Calculated properties

Q: What does r2SCAN meta-GGA give for amorphous In-Ga-Sn-Zn oxide (In:Ga:Sn:Zn = 2:1:1:2) (remark: a learned potential made the glass; not checked against measurements)?
A: The ⟨CN⟩ of Sn is 5.85, the ⟨CN⟩ of Zn is 4.49 and the ⟨CN⟩ of O is 3.61.